First-principles data

Q: What does HSE06 hybrid DFT give for GeSe2 in No. 92?
A: The theoretical bandgap energy is 2.05 eV.
When GeSe2 (amorphous) is measured, the optical gap is 2.1 eV (298 K).

Q: What does r2SCAN meta-GGA give for ordered Ba1.5Ca0.5Ag2SeTeF2 in No. 107 ((001) plane strained biaxially by +1.6%)?
A: The theoretical bandgap energy is 1.49 eV.